First-principles data

Formula  Space group  System  Method  Remark  Result
ordered Rb0.5Na0.5H  Amm2, orthorhombic  -  DFT-PBEsol  -  ΔHf -0.1 eV atom⁻¹
OsO2  P4_2/mnm, tetragonal  +5.4% shear strain between [110] and [001]  DFT (r2SCAN)  -  average DOS within approximately ±0.2 eV of the Fermi level 0.415 states/eV per atom; ħω_p (directional average) 3.414 eV; directionally averaged resistivity–mean free path product 16.64 10⁻¹⁶ Ω m²; E_strained − E_unstrained 11.25 meV/atom; shear stress 6.251 GPa
MoNi2Ru  P4/mmm  -  WC  -  calculated bandgap 0.0 eV
La2YFe2RuSi6  C2/m  -  SG4  -  mean atomic volume 17 Å³ per atom
NaAl2BiO6  R3  -  r2SCAN+D3(BJ)-ATM  doubtful  directional harmonic mean hole mass ⟨1/mh*⟩⁻¹ 2.913 mₑ
FePdPt2  P4/mmm  -1.5% uniaxial strain along [110]  N12  -  mean atomic volume 14 Å³ per atom
In2TeS  Pmn21  -  DFT (LDA)  -  calculated bandgap 1.0 eV
antiperovskite SnCa3O  -  +0.75% biaxial strain in the (110) plane  hybrid DFT (HSE06)  -  calculated direct band gap 0.381 eV; E_strained − E_unstrained 1.126 meV/atom; average of the two in-plane principal stresses (tension taken as positive) 1.052 GPa